DFT results

According to ωB97M-V//r²SCAN+rVV10, the reaction Mg* + 2 Cl* + CO(g) → Mg vacancy + MgCl2(CO)(g) at a top Mg atom (originally bonded to 5 Cl) on MgCl2(10-14) (1.56 nm² cell) (remark: not checked against measurements) has a total reaction energy per atom removed of 3.00 eV.

At the HSE06-D3(BJ)//r²SCAN+rVV10 level, the reaction Al* + 3 F* + CH3SH(g) → AlF2(SCH3)(g) + HF(g) at the added Al atom (originally bonded to 5 F) on α-AlF3(01-12) with one added AlF3 unit (1.92 nm² cell) (remark: r2SCAN+rVV10 missed its lab check on which materials etch) shows a total reaction energy per atom removed of 3.82 eV.

At the HSE06-D3(BJ)//r²SCAN+rVV10 level, the reaction Ni* + 2 Cl* + Hhfac(g) → Ni vacancy + NiCl(hfac)(g) + HCl(g) at a top Ni atom (originally bonded to 5 Cl) on NiCl₂ (101̄4) (surface unit cell of 1.44 nm²) (remark: r2SCAN+rVV10 missed its lab check on which materials etch) shows a total reaction energy per atom removed of 3.07 eV.

According to RPBE//r²SCAN+rVV10, the reaction Zr* + 4 F* + 2 iPrOH(g) → Zr vacancy + ZrF2(OiPr)2(g) + 2 HF(g) at a top Zr atom (originally bonded to 6 F) on β-ZrF₄(100) surface (surface unit cell of 1.54 nm²) (remark: r2SCAN+rVV10 missed its lab check on which materials etch) has a total reaction energy per atom removed of 1.59 eV.

According to HSE06-D3(BJ)//r²SCAN+rVV10, the etch reaction CaO(s) + 2 H(Me2amd)(g) → Ca(Me2amd)2(g) + H2O(g) (Me2amd = N,N'-dimethylacetamidinate) of bulk solid phase of CaO (space group Fm-3m) (remark: only r2SCAN+rVV10 has a lab check's verdict) has a total reaction energy per atom removed of 2.18 eV.

According to ωB97M-V//r²SCAN+rVV10, the reaction Co* + 2 Cl* + 2 pyridine(g) → Co vacancy + CoCl2(py)2(g) (py = pyridine) at a top Co atom (originally bonded to 5 Cl) on CoCl₂ (101̄4) (surface unit cell of 1.49 nm²) (remark: not checked against measurements) has a total reaction energy per atom removed of 0.53 eV.

At the ωB97M-V//r²SCAN+rVV10 level, the reaction Hf* + 4 F* + 2 SiCl4(g) → Hf vacancy + HfF2Cl2(g) + 2 SiFCl3(g) at a top Hf atom (originally bonded to 6 F) on HfF4(100) (1.52 nm² cell) (remark: r2SCAN+rVV10 missed its lab check on which materials etch) shows a total reaction energy per atom removed of 3.01 eV.

At the r²SCAN+rVV10 level, the reaction Zn* + 2 F* + HCOOH(g) → Zn vacancy + ZnF(HCOO)(g) + HF(g) at a top Zn atom (originally bonded to 4 F and 1 O) on fluorinated wurtzite ZnO(10-10), with 11.9 F per nm² (1.34 nm² cell) (remark: this method missed its lab check on which materials etch; the surface is metastable, as it has a lower form) shows a total reaction energy per atom removed of 2.59 eV.

According to ωB97M-V//r²SCAN+rVV10, the reaction Hf* + 4 Cl* + 2 H(Me2amd)(g) → Hf vacancy + HfCl2(Me2amd)2(g) + 2 HCl(g) (Me2amd = N,N'-dimethylacetamidinate) at a top Hf atom (originally bonded to 4 O and 3 Cl) on chlorinated monoclinic HfO2(-111), with 9.2 Cl per nm² (1.31 nm² cell) (remark: r2SCAN+rVV10 missed its lab check on which materials etch; includes the strain of a crowded layer; may include a rearrangement of the surface) has a total reaction energy per atom removed of 1.71 eV.

At the RPBE//r²SCAN+rVV10 level, the reaction Co* + Hacac(g) → Co(acac)(g) + 0.5 H2(g) at the added Co atom (originally bonded to 3 Co) on adatom-bearing Co(0001) (surface unit cell of 1.31 nm²) (remark: not checked against measurements) shows a total reaction energy per atom removed of 1.82 eV.

At the RPBE//r²SCAN+rVV10 level, the reaction Al* + 3 F* + 2 NH3(g) → Al vacancy + AlF3(NH3)2(g) at a top Al atom (originally bonded to 2 O and 2 F) on amorphous Al2O3 with 7.2 F per nm² (1.11 nm² cell) (remark: not checked against measurements; one patch of a glass that a learned potential made; the surface is metastable, as it has a lower form) shows a total reaction energy per atom removed of -0.36 eV.

According to rev-vdW-DF2//r²SCAN+rVV10, the etch reaction ScF3(s) + 3 HCl(g) → ScCl3(g) + 3 HF(g) of bulk solid phase of ScF₃ (space group Pm-3m) (remark: only r2SCAN+rVV10 has a lab check's verdict) has a total reaction energy per atom removed of 3.79 eV.

According to RPBE//r²SCAN+rVV10, the etch reaction Ru(s) + 5 CO(g) → Ru(CO)5(g) of Ru(s) (space group P63/mmc) (remark: only r2SCAN+rVV10 has a lab check's verdict) has a total reaction energy per atom removed of -3.18 eV.

At the RPBE//r²SCAN+rVV10 level, the etch reaction LaF3(s) + pyridine(g) → LaF3(py)(g) (py = pyridine) of bulk solid phase of LaF₃ (space group P-3c1) (remark: only r2SCAN+rVV10 has a lab check's verdict) shows a total reaction energy per atom removed of 1.57 eV.

At the HSE06-D3(BJ)//r²SCAN+rVV10 level, the etch reaction 1/2 Ga2O3(s) + 3 Htfac(g) → Ga(tfac)3(g) + 1.5 H2O(g) (tfac = trifluoroacetylacetonate) of bulk Ga2O3 (space group C2/m) (remark: only r2SCAN+rVV10 has a lab check's verdict) shows a total reaction energy per atom removed of -0.04 eV.

At the rev-vdW-DF2//r²SCAN+rVV10 level, the reaction Ga* + 3 F* + 2 pyridine(g) → Ga vacancy + GaF3(py)2(g) (py = pyridine) at a top Ga atom (originally bonded to 5 F) on GaF₃(011̄2) slab at its fivefold-coordinated site (surface unit cell of 2.01 nm²) (remark: not checked against measurements) shows a total reaction energy per atom removed of 1.28 eV.

According to RPBE//r²SCAN+rVV10, the reaction In* + 3 HCl(g) + 2 PEt3(g) → In vacancy holding 3 H + InCl3(PEt3)2(g) at a top In atom (originally bonded to 5 O) on bare bixbyite In2O3(111) (1.78 nm² cell) (remark: not checked against measurements) has a total reaction energy per atom removed of -2.95 eV.

According to rev-vdW-DF2//r²SCAN+rVV10, the reaction Hf* + 4 F* + SiH4(g) → HfHF3(g) + SiH3F(g) at the added Hf atom (originally bonded to 6 F) on HfF₄(100) + 1 HfF₄ unit (surface unit cell of 1.52 nm²) (remark: r2SCAN+rVV10 missed its lab check on which materials etch) has a total reaction energy per atom removed of 2.37 eV.

At the r²SCAN+rVV10 level, the reaction Pd* + 2 Cl* + PMe3(g) → Pd vacancy + PdCl2(PMe3)(g) at a top Pd atom (originally bonded to 4 Cl) on α-PdCl2(110) (1.55 nm² cell) (remark: not checked against measurements) shows a total reaction energy per atom removed of 1.94 eV.

At the r²SCAN+rVV10 level, the reaction Ti* + 4 F* + 4 Hhfac(g) → Ti vacancy + Ti(hfac)4(g) + 4 HF(g) at a top Ti atom (originally bonded to 4 O and 2 F) on fluorinated anatase TiO2(101), with 10.3 F per nm² (1.16 nm² cell) (remark: this method missed its lab check on which materials etch) shows a total reaction energy per atom removed of 4.31 eV.

At the ωB97M-V//r²SCAN+rVV10 level, the etch reaction InF3(s) + 3 HI(g) → InI3(g) + 3 HF(g) of bulk solid phase of InF₃ (space group R-3c) (remark: only r2SCAN+rVV10 has a lab check's verdict) shows a total reaction energy per atom removed of 0.59 eV.

According to rev-vdW-DF2//r²SCAN+rVV10, the reaction Mg* + 2 F* + TMEDA(g) → Mg vacancy + MgF2(TMEDA)(g) (TMEDA = tetramethylethylenediamine) at a top Mg atom (originally bonded to 5 F) on MgF2(110) (1.58 nm² cell) (remark: not checked against measurements) has a total reaction energy per atom removed of 3.36 eV.

At the HSE06-D3(BJ)//r²SCAN+rVV10 level, the etch reaction SrF2(s) + 2 Hacac(g) → Sr(acac)2(g) + 2 HF(g) of bulk solid phase of SrF₂ (space group Fm-3m) (remark: only r2SCAN+rVV10 has a lab check's verdict) shows a total reaction energy per atom removed of 3.50 eV.

At the rev-vdW-DF2//r²SCAN+rVV10 level, the reaction Zn* + 2 Cl* + 2 NMe3(g) → Zn vacancy + ZnCl2(NMe3)2(g) at a top Zn atom (originally bonded to 4 Cl) on (100) surface of δ-ZnCl₂ (surface unit cell of 1.82 nm²) (remark: not checked against measurements) shows a total reaction energy per atom removed of 0.33 eV.